* amorphous InGaZnO4 of low density (5.53 g/cm³), Ga atom (bonded to 4 O; 3.74 Å from the defect) at an O vacancy (charge +2; the missing O was bonded to 1 Ga and 2 Zn; nearest metals Zn at 2.2 Å, Ga at 2.3 Å, Zn at 2.5 Å, Zn at 3.1 Å and Ga at 3.7 Å): HSE06 on r²SCAN geometries (remark: such values missed their lab check; a learned potential made the glass) gallium-71 quadrupolar coupling C_Q 10.9 MHz